Calculated properties

With RPBE//rev-vdW-DF2, we obtain for CN(ads) on Ru(10-15) (remark: the same calculation in rev-vdW-DF2 missed its lab check) a formation energy w.r.t. CH4(g) + NH3(g) + H2(g) of 1.51 eV.